Computed values

CoIr2Ni5Si8 in Pm by LAK (remark: doubtful: it includes the strain energy of another functional's geometry) => enthalpy of formation -0.40 eV per atom
Y3Sb2P in Immm by MACE-MPA-0 (machine-learned potential) => enthalpy of formation -1.28 eV per atom
Y3As2P in Immm by GGA-PBEsol => enthalpy of formation -1.61 eV per atom
NiCu3 in Pmmm by GGA-PBE (remark: doubtful: it includes the strain energy of another functional's geometry) => enthalpy of formation 0.03 eV per atom